Simulation summary

Calculations on the reaction Ni(Me-amd)2(g) + 15 O3(g) → Ni(s) + 4 CO2(g) + 4 HCN(g) + 15 O2(g) + 7 H2O(g) (Me-amd: N,N'-dimethylacetamidinate) with ωB97M-V with measured sublimation enthalpies (remark: this method missed its lab check) yield an enthalpy of reaction at 298 K of -57.39 eV.

Calculations on the reaction Co(acac)3(g) + 2 SiH3N(CH3)2(g) → CoSi2(s) + 9/5 CH2CCCCH2(g) + 2 CH3NCH2(g) + 6 CO(g) + 109/10 H2(g) (acac: acetylacetonate) with ωB97M(2) with measured sublimation enthalpies and rev-vdW-DF2's formation energy of the solid (remark: the same calculation in ωB97M-V missed its lab check) yield an enthalpy of reaction at 298 K of 15.68 eV.

With ωB97M(2) with measured sublimation enthalpies, we obtain for the reaction Ru(PhEt)(chd)(g) + 28 H2O(g) → Ru(s) + 14 CO2(g) + 37 H2(g) (PhEt: ethylbenzene, chd: 1,3-cyclohexadiene) (remark: the same calculation in ωB97M-V missed its lab check) an enthalpy of reaction at 298 K of 11.32 eV.

Calculations on the reaction 2 Ru(Me-amd)2(CO)2(g) + 3 SiH4(g) → Ru2Si3(s) + 4 CH3NCCH2(g) + 4 HCN(g) + 4 CO(g) + 12 H2(g) (Me-amd: N,N'-dimethylacetamidinate) with CCSD(T) with measured sublimation enthalpies and rev-vdW-DF2's formation energy of the solid yield an enthalpy of reaction at 298 K of 10.28 eV.

With CCSD(T) with measured sublimation enthalpies, we obtain for the reaction WO2Cl2(g) + 3/2 Si2H6(g) → W(s) + SiCl2(g) + 2 SiO(g) + 9/2 H2(g) an enthalpy of reaction at 298 K of 2.68 eV.

Calculations on the reaction Pt(CH3)2(CO)2(g) + 7 H2O2(g) → Pt(s) + 2 CO2(g) + 2 CO(g) + 10 H2O(g) with CCSD(T) with measured sublimation enthalpies yield an enthalpy of reaction at 298 K of -23.35 eV.

Calculations on the reaction CoCp(CO)2(g) + 9/2 chd(g) → Co(s) + 9/2 C6H6(g) + 5/2 C2H4(g) + 2 CO(g) + 2 H2(g) (chd: 1,3-cyclohexadiene) with ωB97M(2) with measured sublimation enthalpies (remark: the same calculation in ωB97M-V missed its lab check) yield an enthalpy of reaction at 298 K of 1.80 eV.

Calculations on the reaction Ir(CH2CHCH2)(CO)3(g) + 1/4 N2H4(g) → Ir(s) + 3/2 C2H2(g) + 3 CO(g) + 3/2 H2(g) + 1/4 N2(g) with CCSD(T) with measured sublimation enthalpies yield an enthalpy of reaction at 298 K of 3.89 eV.

With ωB97M-V with measured sublimation enthalpies and rev-vdW-DF2's formation energy of the solid, we obtain for the reaction TiCpCl3(g) + 7/2 SiH3CH3(g) → TiSi2(s) + 3/2 SiCl2(g) + 17/4 C2H2(g) + 35/4 H2(g) (remark: this method missed its lab check) an enthalpy of reaction at 298 K of 13.05 eV.

Calculations on the reaction Rh(C2H4)2(acac)(g) + 7 NH3(g) → Rh(s) + 7 HCN(g) + 2 CO(g) + 29/2 H2(g) (acac: acetylacetonate) with CCSD(T) with measured sublimation enthalpies yield an enthalpy of reaction at 298 K of 13.16 eV.

Calculations on the reaction Ni(CH2CHCH2)2(g) + SiH2I2(g) → NiSi(s) + 3 C2H2(g) + 3 H2(g) + I2(g) with ωB97M-V with measured sublimation enthalpies and rev-vdW-DF2's formation energy of the solid (remark: this method missed its lab check) yield an enthalpy of reaction at 298 K of 5.06 eV.

With CCSD(T) with measured sublimation enthalpies and rev-vdW-DF2's formation energy of the solid, we obtain for the gas–solid reaction MoCl5(g) + 3/2 Si3H8(g) → MoSi2(s) + 5/2 SiCl2(g) + 6 H2(g), written per MoCl5 molecule an enthalpy of reaction at 298 K of -3.44 eV.

Calculations on the reaction Cu(P(CH3)3)Cp(g) + 1/3 NH3(g) → Cu(s) + CpH(g) + P(CH3)3(g) + 1/6 N2(g) with CCSD(T) with measured sublimation enthalpies yield an enthalpy of reaction at 298 K of 0.42 eV.

With ωB97M-V with measured sublimation enthalpies and rev-vdW-DF2's formation energy of the solid, we obtain for the reaction CoCp2(g) + 2 Si2Cl6(g) + H2(g) → CoSi(s) + 3 SiCl4(g) + 2 CpH(g) (remark: this method missed its lab check) an enthalpy of reaction at 298 K of -2.40 eV.

With CCSD(T) with measured sublimation enthalpies and rev-vdW-DF2's formation energy of the solid, we obtain for the reaction 5 MoH2Cp2(g) + 3 SiH4(g) → Mo5Si3(s) + 10 CpH(g) + 6 H2(g) an enthalpy of reaction at 298 K of -4.19 eV.

Calculations on the reaction 3/2 ScCp2Cl(g) → Sc(s) + 1/2 ScCl3(g) + 15/2 C2H2(g) with ωB97M-V with measured sublimation enthalpies (remark: this method missed its lab check) yield an enthalpy of reaction at 298 K of 18.77 eV.

Calculations on the reaction 3/2 [RhCl(PF3)2]2(g) + 11/2 SiH4(g) → Rh3Si4(s) + 6 PF3(g) + 3/2 SiCl2(g) + 11 H2(g) with ωB97M(2) with measured sublimation enthalpies and rev-vdW-DF2's formation energy of the solid (remark: the same calculation in ωB97M-V missed its lab check) yield an enthalpy of reaction at 298 K of -2.12 eV.

With CCSD(T) with measured sublimation enthalpies and rev-vdW-DF2's formation energy of the solid, we obtain for the reaction Sc(MeCp)3(g) + SiH4(g) → ScSi(s) + 3 cyclo[C(CH2)CHCHCHCH](g) + 7/2 H2(g) an enthalpy of reaction at 298 K of 5.25 eV.

Calculations on the reaction Mo((CH3)3CN)2(N(CH3)2)2(g) + 12 HCOOH(g) → Mo(s) + 2 CH3C(CH2)CH3(g) + 8 CO2(g) + 8 CO(g) + 13 H2(g) + 4 NH3(g) with ωB97M-V with measured sublimation enthalpies (remark: this method missed its lab check) yield an enthalpy of reaction at 298 K of 4.20 eV.

With ωB97M-V with measured sublimation enthalpies and rev-vdW-DF2's formation energy of the solid, we obtain for the reaction 13 Al(CH3CH(CH2)CH3)3(g) + 3 [CuI]3(g) → Cu9Al4(s) + 9 Al(CH3CH(CH2)CH3)2I(g) + 21 CH3C(CH2)CH3(g) + 21/2 H2(g) (remark: this method missed its lab check) an enthalpy of reaction at 298 K of 4.42 eV.

With ωB97M(2) with measured sublimation enthalpies and rev-vdW-DF2's formation energy of the solid, we obtain for the reaction RuH2(PF3)4(g) + AlH(CH3)2(g) → RuAl(s) + 4 PF3(g) + 1/2 H2(g) + 2 CH4(g) (remark: the same calculation in ωB97M-V missed its lab check) an enthalpy of reaction at 298 K of -0.25 eV.

Calculations on the reaction Cu(hfac)2(g) + 3 Al(C2H5)3(g) → CuAl(s) + 2 Al(C2H5)2(hfac)(g) + 5 C2H4(g) + 5/2 H2(g) (hfac: hexafluoroacetylacetonate) with ωB97M(2) with measured sublimation enthalpies and rev-vdW-DF2's formation energy of the solid (remark: the same calculation in ωB97M-V missed its lab check) yield an enthalpy of reaction at 298 K of -1.25 eV.

Calculations on the reaction NiCp(NO)(g) + 2 AlI3(g) + 4 H2(g) → NiAl(s) + AlCp(g) + 1/2 N2(g) + H2O(g) + 6 HI(g) with ωB97M(2) with measured sublimation enthalpies and rev-vdW-DF2's formation energy of the solid (remark: the same calculation in ωB97M-V missed its lab check) yield an enthalpy of reaction at 298 K of 2.86 eV.

With ωB97M-V with measured sublimation enthalpies and rev-vdW-DF2's formation energy of the solid, we obtain for the reaction Ni(iPr-amd)2(g) + 4 SiH3Cl(g) → NiSi2(s) + 2 CH3CH(CH3)NCHCH3(g) + 2 SiCl2(g) + 2 CH3CN(g) + C2H2(g) + 8 H2(g) (iPr-amd: N,N'-diisopropylacetamidinate) (remark: this method missed its lab check) an enthalpy of reaction at 298 K of 5.80 eV.